First-principles data

compound & symmetry & system & method & remark & result \\
\hline
cubic ordered Mg₀.₇₅Cd₀.₂₅Te & P4̄3m & Ru dopant on a Cd site, an ordered alloy & HSE06 & a charge may not be stable & highest stable charge q 2 e \\
tetragonal ordered AlSb₀.₅As₀.₅ & P4̄m2 & Mo dopant on an Al site, an ordered alloy & HSE06 & - & highest stable charge q 1 e; lower limit of the stable charge states 0.00 e \\